{"formula": "Na2InFeO4", "sg": "P2/m", "xc": "r2SCAN", "net magnetization [μB per atom]": 0.0}